compound & space group & system & theory & remark & result & experiment \\
\hline
H-loss channel forming HfHF2⁻ in DEA to gaseous HfH2F2 & - & - & CCSD(T)//ωB97X-D3(BJ) & not checked against measurements & thermodynamic threshold (T = 0 K) 2.43 eV & - \\
step c-[CH2CH2CH2CHCH2CH2CHCH](ad) → cod(ad) + H(ad) on the (0001) facet of Ru & - & cod: 1,5-cyclooctadiene & harmonic transition-state theory on optB88-vdW//rev-vdW-DF2 & the same calculation in rev-vdW-DF2 missed its lab check on barriers & log10 k_fwd (s⁻¹) at 200 °C 7.9; log10 k_fwd (s⁻¹) at 300 °C 8.9; log10 k_fwd (s⁻¹) at 400 °C 9.5; log10 of the backward rate constant in site⁻¹ s⁻¹ at 300 °C and unit coverages 5.9 & - \\
structurally rearranged, initially clean (001) face of monoclinic HfO2 with 0.9 oxygen atoms per square nanometer each replaced by 2 F & - & reaction O(surface) + 2 HF(g) → 2 F(surface) + H2O(g), 1.05 nm² surface cell & r2SCAN+rVV10 & not checked against measurements; a rebuilt layer, which a real surface needn't reach & average ΔE of reaction over the coverage range from zero to the present coverage -3.12 eV & - \\
SiHCl3/Mo(321) & - & - & detailed balance with unit sticking on optB88-vdW//rev-vdW-DF2 & the same calculation in rev-vdW-DF2 missed its lab check on binding energies; some starts fell apart, so it may be short-lived & log₁₀ of the desorption rate coefficient in s⁻¹ at 200 °C 6.7; log₁₀ of the desorption rate coefficient in s⁻¹ at 300 °C 8.2; log₁₀ of the desorption rate coefficient in s⁻¹ at 400 °C 9.3 & - \\
porous OSG low-k dielectric (SiCOH) with Si:CH3 = 3:2 (represented by Si27C18O45H54) & - & one CO molecule, single-cell bottleneck, center-to-nearest-atom distance 3.02 Å in the pristine glass, closest approach 2.97 Å between O and H, evaluated at the transition state & r2SCAN+rVV10 & the glass is a bond-switching model; a lower path may be missing; the top is approximate, as no saddle converged & net Bader charge on the molecule 0.00 e; bond distance within the molecule 1.136 Å; largest atomic displacement u_max (glass atoms only) 0.10 Å; glass-network distortion energy ΔE_dist 0.00 eV & - \\
pristine W(110) & - & ordered monolayer of the sulfonic acid C8H18O3S (R-SO3H → RSO3* + ½ H2, R = octyl), molecular coverage 4.04 nm⁻², 2 per periodic cell & optB88-vdW on rev-vdW-DF2 geometries & this kind of calculation missed its lab check; such changes were mostly too negative; noisy by about 0.05 eV & work-function modification Δϕ due to the coating -3.24 eV & - \\
α-cristobalite SiO2(101) surface with 4.9 single silanol groups per nm² & - & Al atom (in AlClHO; bonded to O and Cl, and to 2 O of the surface) of the adsorbed product of the step O-AlCl2* + H2O → O-AlCl(OH)* + HCl (earlier: AlCl3 monomer binds at O-H and loses Cl as HCl), adsorbed at a surface density of 0.61 × 10¹⁴ per cm² & PBEsol ΔSCF on r2SCAN+rVV10 geometries & its lab check passed, but had no case like this; its calibration, in a metal, may not carry over; the product may have lower forms & Al 2p3/2 XPS peak position on a binding-energy scale zeroed at the adsorbate-free surface's vacuum level and calibrated with one measured line 80.51 eV & - \\
lutetium and tantalum co-doped HfO2, monoclinic P21/c polymorph, 6.25% and 6.25% of cation sites respectively & - & zero external stress, random alloy modelled by one Hf28Lu2Ta2O64 SQS & r2SCAN+rVV10 & - & one third of the trace of the static dielectric tensor at fixed strain 17.7; smallest principal component of the clamped static dielectric tensor 14.4; second-largest principal static permittivity at constant strain 18.6; largest principal static dielectric constant at fixed strain 20.2 & - \\
one Zr atom on free-standing graphene with a divacancy whose 4 rim atoms are replaced by O & - & - & rev-vdW-DF2 on r2SCAN+rVV10 geometries & the same calculation in r2SCAN+rVV10 missed its lab check; a lower state that displaces an atom of the sheet isn't counted & binding energy at the most stable site, relative to the free atom (positive = bound) 5.69 eV; energy change from an adatom on the pristine sheet to the most stable site -3.54 eV & - \\
4H-SiC & - & C–O defect pair (C(i)–O(i)), 4H polytype, charge -1, spin 1/2, about Cs symmetry, nucleus: C with 1 C at 1.41 Å and 2 Si at 1.76 to 1.82 Å, part of the defect and with the most spin & HSE & - & principal ¹³C hyperfine coupling constant of smallest magnitude -11.1 MHz; ¹³C hyperfine tensor eigenvalue with the second-largest absolute value -11.6 MHz; ¹³C hyperfine principal value Azz (largest in magnitude) 150 MHz; part of the ¹³C hyperfine constant a_iso due to core-electron spin polarization -62.0 MHz & - \\
diamond cubic Si & - & interstitial Mn atom, charge +1, spin 2, about C3v symmetry, nucleus: Si with 4 Si at 2.35 to 2.36 Å, 4.75 Å from the atom with the most spin & r2SCAN on HSE06 geometries & the isotropic part lacks core polarization & ²⁹Si isotropic hyperfine coupling constant 3.03 MHz; ²⁹Si dipolar hyperfine coupling T (A∥ = a_iso + 2T) -0.27 MHz & - \\
dissociative electron attachment to gas-phase Si(NC4H8) giving NC4H8⁻ and Si & - & ligand: pyrrolidino & B2GP-PLYP-D3(BJ)//ωB97X-D3(BJ) & not checked against measurements & thermodynamic threshold (T = 0 K) 3.36 eV & - \\
bare Cu(111) & - & MoO2Cl2 adsorbed, 0.88 nm² cell & r2SCAN+rVV10 & - & molecular adsorption energy (negative if bound) -1.45 eV & - \\
Si in place of one Ta atom 3.7 Å below the N-terminated ε-TaN(10-11) surface & - & - & BEEF-vdW on rescaled rev-vdW-DF2 geometries & the same calculation in rev-vdW-DF2 missed its lab check on pure metals; metastable, as a structure with a displaced host atom lies lower & E_f(Si_Ta) with respect to solid Si and Ta 4.43 eV & - \\
hydroxylated α-Al2O3(0001) (15.3 bridging OH/nm²) & - & Sn atom (bonded to 4 O, and to O of the surface) of intact adsorbed Sn(OMe)4, adsorbed at a surface density of 0.73 × 10¹⁴ per cm² & r2SCAN+rVV10 & - & shortest Sn–O bond length 1.99 Å; max. Sn-O bond distance 2.03 Å; interatomic distance of the Sn-O bond (adsorbate to substrate) 2.08 Å; perpendicular height above the outermost heavy atom of the adsorbate-free substrate 2.2 Å & - \\
Sb monomer on Ti(0001) & - & adsorbed without reacting with the surface & r2SCAN+rVV10 & this method missed its lab check; the slab's magnetism may be an artefact & Eb = E_slab + E_atom − E_slab+atom 4.54 eV & - \\
reaction FeI(CO)3⁺(g) → Fe(CO)3⁺(g) + I(g) & - & - & ωB97M-V//ωB97X-D3(BJ) & not checked against measurements; far from the other functionals; a ground state's spin is unsure & E_diss at 0 K 1.59 eV & - \\
intermediate in the aqueous cleavage of the Si-C bond of Si(OH)3-CH2SiH3 (a cluster model of SiC or SiCO) by F⁻ & - & no further explicit waters, etchant at 1 mol/L, associative path; at this point: adduct & B3LYP-D4/C-PCM & - & length of the Si–C bond to the leaving group 1.887 Å; length of the new Si-F bond 1.812 Å; ∠(new ligand–central atom–leaving group) 90 degrees & - \\
reaction Al(CH3CH(CH2)CH3)(Cp)* → Al(CH3CH(CH2)CH3)* + (Cp)* on Al-terminated θ-CuAl2(001) & - & - & harmonic transition-state theory on RPBE//rev-vdW-DF2 & the path may not begin at the reactant's pose; no saddle was found on the path & log10 of the backward rate constant in site⁻¹ s⁻¹ at 300 °C and unit coverages 8.3 & - \\
hydrolysis of the Si-Si bond in Si(SiH3)2(OH)-SiH3 (a cluster model of silicon) in aqueous solution & - & 4 additional explicit water molecules, pure water, associative mechanism & ωB97M-V/SMD//B3LYP-D4 & this method missed its lab check & electronic energy of the third intermediate relative to the separated reactants (with the bond broken and a new group on the center) 33.7 kJ/mol; electronic energy of the fourth transition state relative to the separated reactants (2 H transfers) 40.7 kJ/mol; electronic energy ΔE of the product complex referenced to the free reactants -120.7 kJ mol⁻¹ & - \\
gas-phase reaction Fe(acac)3 + NH3 → Fe(NH2)(acac)2 + Hacac & - & acac: acetylacetonato & transition-state theory on ωB97M-V//PBE0-D3(BJ) & not checked against measurements; the saddle lies below the separated products; a ground state's spin is unsure; a lower saddle may have been missed; the barrier from the reactants' complex may be much higher & log10(k′/s⁻¹), with k′ the pseudo-first-order rate constant at 100 Pa co-reactant and 200 °C -7.0; log10(k′/s⁻¹), with k′ the pseudo-first-order rate constant at 100 Pa co-reactant and 300 °C -5.4; log10(k′/s⁻¹), with k′ the pseudo-first-order rate constant at 100 Pa co-reactant and 400 °C -4.2 & - \\
gas-phase dissociative ionization e⁻ + InCl2(SMe) → InCl(SMe)⁺ + Cl + 2 e⁻ & - & - & CCSD(T)//ωB97X-D3(BJ) & not checked against measurements & thermodynamic threshold (T = 0 K) 11.18 eV & - \\
Pca2₁ Hf0.5Zr0.5O2 with Lu on 3.12% and Ta on 3.12% of the cation sites & - & fully relaxed, one Hf15Zr15LuTaO64 SQS, uniform switching through the tetragonal P4_2/nmc structure & r²SCAN & not checked against measurements & polarization switching barrier 58.7 meV per formula unit; energy difference between the reversed and initial states at fixed dopant positions -0.6 meV per formula unit; ferroelectric polarization Ps along c, half of the total reversal 2P_s 51.7 μC/cm² & - \\
gas-phase reaction AlH2(iPr-amd) → AlH2(CH3) + CH3CH(CH3)NC(CH3)NCHCH3 & - & iPr-amd: N,N'-diisopropylacetamidinate & optB88-vdW//PBE0-D3(BJ) & the same calculation in ωB97M-V missed its lab check & heat of reaction, ΔH, at 298 K 259.7 kJ mol⁻¹ & - \\
Si vacancy with added 2 H near the interface of SiO2 on 4H-SiC(11-20) & - & Δz = 2.3 Å into 4H-SiC from interface 1 & r²SCAN & one site in one model; the same calculation in HSE06 missed its lab check & Fermi level above the 4H-SiC VBM at which charge states -1 and -2 have equal formation energy 1.96 eV & - \\
In-Ga-Zn oxide (amorphous, 1:1:2 metal atomic ratio) & - & O atom (neighbours Ga at 1.80 Å (which has 4 O), Zn at 1.91 Å (4 O), Zn at 1.95 Å (4 O)), quenched structure 2, no defects, broadening of 1 eV, energy axis shifted so the ZnO peak matches experiment & r2SCAN with half a core hole & such values missed their lab check; a learned potential made the glass & rising-edge energy at 0.25 Mb in the O K-edge absorption spectrum 532.27 eV; center of mass of the O K-edge XAS spectrum between 528 and 548 eV 538.98 eV; location of the 1st of 2 maxima in the O K-edge absorption cross-section 537.6 eV; O K-edge XAS peak position (peak 2 of 2) 539.7 eV & - \\
Cl-loss channel forming PbCl⁻ in DEA to gaseous PbCl2 & - & - & CCSD(T)//ωB97X-D3(BJ) & not checked against measurements & thermodynamic threshold (T = 0 K) 2.12 eV & - \\
Mg at the coincidence interface of Cu(111) with Si-terminated 3C-SiC(111) & - & one solute atom per 0.72 nm², matched at 13:9 surface cells, rotated by 13.9°, SiC strained by -1.4% and -1.4% & GGA-PBEsol & the same calculation in r2SCAN missed its lab check; an idealized interface, with no sites tried inside the SiC; the conductor would break within itself first; includes a transfer of charge that parted faces wouldn't have & Δ(2γ_int) per solute atom in the Rice-Wang model, solute on the SiC fracture surface (negative = embrittling) -1.29 eV & - \\
polar o-phase (Pca21) ZrO2 (101) film with 8 layers of metal ions and vacuum on both sides & - & Ps along c, 1 × (OH⁻ on the + face, H⁺ on the − face) adsorbed per cell of area 37 Å² & r2SCAN+rVV10 & not checked against measurements & average bond length in cation layer 1 from the positive polar surface 2.085 Å; average bond length in cation layer 2 from the positive polar surface 2.175 Å; average bond length in cation layer 3 from the positive polar surface 2.160 Å; average bond length in cation layer 4 from the positive polar surface 2.150 Å; average bond length in cation layer 5 from the positive polar surface 2.150 Å; average bond length in cation layer 6 from the positive polar surface 2.148 Å & - \\
reaction Ir(C2H4)2(Cp)* → Ir(cyclo[CCHCHCHCH])(C2H4)2* + H* on Ir(211) precovered with 5.5 H per nm² & - & surface cell area 1.82 nm² & rev-vdW-DF2 & - & stretched C-H bond length in the TS geometry (bond breaking) 1.54 Å; modulus of the imaginary harmonic frequency of the transition structure on a rigid slab 756 cm-1; net Bader charge on the adsorbate in the activated complex -0.40 e; ZPE difference between transition state and initial state -0.17 eV & - \\
an O vacancy near the interface of amorphous SiO2 on amorphous InGaZnO4 & - & 2.2 Å into the amorphous InGaZnO4 from interface 2, total charge 0, reaction: the O vacancy + H2 → 2 H on its cations & HSE & one path at one site in one model; the products have a lower arrangement; not checked against measurements & energy change from the isolated neutral site and gaseous H2 to the final state 0.33 eV & - \\
orthorhombic NiSi(2 0 1) & Pnma, orthorhombic & outer planes as cut: Si/Ni/Si/Ni at depths of 0.0/0.4/0.5/0.6 Å, axes: 5.2 × 3.4 × 5.6 Å & RPBE//rev-vdW-DF2 & not checked against measurements & vacuum work function 4.62 eV & NiSi (Pnma): work function = 4.84 eV (approximate value) \\